First-principles data

Task: estimate the r²SCAN result for orthorhombic Pt2MnIn [Pmmn, No. 59].
Answer: plasma frequency 4.73 eV, rms Fermi velocity 7.52 ×10⁵ m/s, resistivity times mean free path 17.2 ×10⁻¹⁶ Ω m², lowest plasma frequency 3.08 eV, highest plasma frequency 5.45 eV and resistivity times mean free path along best axis 13.3 ×10⁻¹⁶ Ω m²

Task: estimate the r²SCAN+SOC result for C16H12Cl2OS [P21].
Answer: valence spin splitting 0.00 meV and conduction spin splitting 0.00 meV

Task: estimate the r²SCAN result for trigonal TiTa3Mn8 [P3m1, No. 156].
Answer: largest spin moment within a sphere 2.77 μB

Task: estimate the r²SCAN result for Sr4O(SeO3)Se2 [Pm].
Answer: volume 22 Å³ per atom